Compound  Space group  Theory  Remark  net magnetization [μB/atom]
tetragonal LuUSi  #129  r2SCAN meta-GGA  -  0.18
orthorhombic BaAuGa  #62  r2SCAN meta-GGA  -  0.00
LuRu  Pm-3m  DFT (PBE)  -  0.00
orthorhombic SrMgGeO₄  #62  r2SCAN meta-GGA  -  0.00
cubic Li₂PdPb  #216  r2SCAN meta-GGA  -  0.00
rhombohedral Li₃Sr₄PdP₂  #160  r2SCAN meta-GGA  -  0.08
CaCu2Si2  I4/mmm  r2SCAN meta-GGA  -  0.00
hexagonal PrPt₄B  #191  r2SCAN meta-GGA  4f moments left out  0.00
orthorhombic Mg₃V₅B₁₂  #25  r2SCAN meta-GGA  -  0.00
hexagonal Mg₃Pd  #185  r2SCAN meta-GGA  -  0.00
tetragonal BiZnO₂Cl  #99  r²SCAN+D4  -  0.00
rhombohedral KYTe₂  #166  r²SCAN+rVV10  -  0.00
trigonal PdTl₂  #164  r2SCAN meta-GGA  -  0.00
tetragonal HfSiAs  #139  r2SCAN meta-GGA  -  0.00
monoclinic BaPtP  #14  r2SCAN meta-GGA  -  0.00
hexagonal KBaSb  #194  r²SCAN+rVV10  -  0.00
SrLa2C6  Fmmm  r²SCAN+rVV10  -  0.00
tetragonal CdGa₂S₄  #121  r²SCAN+rVV10  -  0.00
hexagonal ordered Hf₀.₅Zr₀.₅O  #174  r2SCAN meta-GGA  -  0.00
orthorhombic BaNi₂Si₂  #63  r²SCAN+rVV10  -  0.00
orthorhombic TbTh₂Al₇  #65  r2SCAN meta-GGA  4f moments left out  0.00
hexagonal Sc₂O₂S  #194  r²SCAN+rVV10  -  0.00
orthorhombic Na₂ZnS₂  #72  r²SCAN+rVV10  -  0.00
L12 La₃In  #221  r²SCAN+rVV10  the magnetic order is undecided  0.17